{"formula": "amorphous Ga-Zn-O with Ga:Zn = 5:1", "case": "O atom (bonded to 4 Ga at 1.87 to 2.23 Å), defect-free quenched configuration #8", "xc": "HSE06 on r2SCAN geometries", "remark": "such values missed their lab check; a learned potential made the glass", "quadrupole coupling C_Q of ¹⁷O [MHz]": 4.43}
{"formula": "amorphous InGaZnO_x (In/Ga/Zn molar ratio 1/3/2)", "case": "O atom (bonded to 1 In and 2 Ga; 2.91 Å from the defect) at an O vacancy holding one H (charge +1; as H on metal; the missing O was bonded to 2 Ga and 1 Zn; nearest metals Ga at 1.8 Å, Ga at 1.9 Å, Zn at 2.2 Å, Ga at 2.9 Å and Zn at 3.4 Å)", "xc": "r2SCAN meta-GGA", "remark": "such values missed their lab check; a learned potential made the glass", "quadrupole coupling C_Q of ¹⁷O [MHz]": 4.63, "field-gradient asymmetry η": 0.24}
{"formula": "amorphous In-Ga-O with In:Ga = 1:2", "case": "O atom (bonded to 2 In and 1 Ga; 3.30 Å from the defect) at an O vacancy (charge +2; the missing O was bonded to 2 In and 1 Ga; nearest metals Ga at 2.2 Å, In at 2.5 Å, Ga at 2.5 Å, In at 2.9 Å and In at 3.5 Å)", "xc": "r2SCAN meta-GGA", "remark": "such values missed their lab check; a learned potential made the glass", "quadrupole coupling C_Q of ¹⁷O [MHz]": 3.77, "field-gradient asymmetry η": 0.46}
{"formula": "amorphous In-Ga-O with In:Ga = 3:1", "case": "O atom (bonded to 3 In and 1 Ga; 3.88 Å from the defect) at interstitial H (charge -1; as a hydroxyl; nearest metals Ga at 2.4 Å, In at 2.4 Å, In at 2.5 Å, In at 2.7 Å and In at 3.5 Å)", "xc": "HSE06 on r2SCAN geometries", "remark": "such values missed their lab check; a learned potential made the glass; metals trap two of the electrons, and in HSE06 such forms are almost never as stable as charge +1; includes a lasting rearrangement of the glass", "quadrupole coupling C_Q of ¹⁷O [MHz]": -2.81}
{"formula": "amorphous Ga-Zn-O with Ga:Zn = 1:2", "case": "O atom (bonded to 4 Zn; 3.20 Å from the defect) at interstitial H (charge -1; as H on metal; nearest metals Zn at 1.6 Å, Zn at 1.7 Å, Ga at 2.7 Å, Zn at 3.0 Å and Ga at 3.5 Å)", "xc": "HSE06 on r2SCAN geometries", "remark": "such values missed their lab check; a learned potential made the glass; usually not the lowest form at this charge; includes a lasting rearrangement of the glass", "quadrupole coupling C_Q of ¹⁷O [MHz]": -1.08}
{"formula": "amorphous InGaZnO_x (In/Ga/Zn molar ratio 1/3/6)", "case": "O atom (bonded to 2 Ga and 1 Zn at 1.84 to 2.04 Å), defect-free quenched configuration #6", "xc": "r2SCAN meta-GGA", "remark": "such values missed their lab check; a learned potential made the glass", "quadrupole coupling C_Q of ¹⁷O [MHz]": 4.72, "field-gradient asymmetry η": 0.44}
{"formula": "amorphous In-Zn-O with In:Zn = 1:1", "case": "O atom (bonded to 1 In and 2 Zn; to 2 In and 2 Zn without the defect; 3.00 Å from the defect) at an O vacancy (charge +2; the missing O was bonded to 1 In and 2 Zn; nearest metals Zn at 2.0 Å, Zn at 2.1 Å, In at 2.2 Å, Zn at 3.4 Å and Zn at 3.6 Å)", "xc": "r2SCAN meta-GGA", "remark": "such values missed their lab check; a learned potential made the glass", "quadrupole coupling C_Q of ¹⁷O [MHz]": 4.03, "field-gradient asymmetry η": 0.38}
{"formula": "amorphous InGaZnO_x (In/Ga/Zn molar ratio 4/1/1)", "case": "O atom (bonded to 2 In and 1 Ga; 3.36 Å from the defect) at an O vacancy holding one H (charge -1; as H on metal; the missing O was bonded to 4 In; nearest metals In at 1.8 Å, In at 2.1 Å, In at 2.5 Å, In at 2.5 Å and Ga at 3.4 Å)", "xc": "r2SCAN meta-GGA", "remark": "such values missed their lab check; a learned potential made the glass; it may ionize in a larger cell; metals trap two of the electrons, and in HSE06 such forms are almost never as stable as charge +1", "quadrupole coupling C_Q of ¹⁷O [MHz]": 4.54, "field-gradient asymmetry η": 0.14}
{"formula": "amorphous InGaZnO4 (a-InGaZnO4)", "case": "O atom (bonded to 2 In and 1 Ga; to 3 In and 1 Ga without the defect; 1.75 Å from the defect) at an O vacancy (charge +2; the missing O was bonded to 3 In; nearest metals In at 2.1 Å, In at 2.2 Å, In at 2.4 Å, Ga at 3.2 Å and In at 3.3 Å)", "xc": "HSE06 on r2SCAN geometries", "remark": "such values missed their lab check; a learned potential made the glass; the sign means little, as η is near 1", "quadrupole coupling C_Q of ¹⁷O [MHz]": 2.94}
{"formula": "amorphous In2O3 (a-In2O3)", "case": "O atom (bonded to 4 In; 2.82 Å from the defect) at interstitial H (charge -1; as a hydroxyl; nearest metals In at 2.5 Å, In at 2.6 Å, In at 2.6 Å, In at 2.7 Å and In at 3.0 Å)", "xc": "r2SCAN meta-GGA", "remark": "such values missed their lab check; a learned potential made the glass; it may ionize in a larger cell; metals trap two of the electrons, and in HSE06 such forms are almost never as stable as charge +1; includes a lasting rearrangement of the glass", "quadrupole coupling C_Q of ¹⁷O [MHz]": 2.86, "field-gradient asymmetry η": 0.40}
{"formula": "amorphous In-Zn-O with In:Zn = 1:2", "case": "O atom (bonded to 4 Zn; 2.72 Å from the defect) at an O vacancy with one H 2.9 Å away (charge -1; as H on metal; the missing O was bonded to 4 Zn; the metals nearest to the vacant site are Zn at 1.5 Å, Zn at 1.6 Å, Zn at 1.8 Å, Zn at 2.3 Å and Zn at 3.2 Å)", "xc": "r2SCAN meta-GGA", "remark": "such values missed their lab check; a learned potential made the glass; it may ionize in a larger cell; metals trap two of the electrons, and in HSE06 such forms are almost never as stable as charge +1", "quadrupole coupling C_Q of ¹⁷O [MHz]": -2.37, "field-gradient asymmetry η": 0.80}
{"formula": "amorphous Ga-Zn-O with Ga:Zn = 2:1", "case": "O atom (bonded to 3 Ga; to 3 Ga and 1 Zn without the defect; 3.50 Å from the defect) at an O vacancy (charge +2; the missing O was bonded to 3 Ga; nearest metals Ga at 2.5 Å, Ga at 3.3 Å, Zn at 3.3 Å, Zn at 3.4 Å and Ga at 3.5 Å)", "xc": "HSE06 on r2SCAN geometries", "remark": "such values missed their lab check; a learned potential made the glass; includes a lasting rearrangement of the glass", "quadrupole coupling C_Q of ¹⁷O [MHz]": 4.71}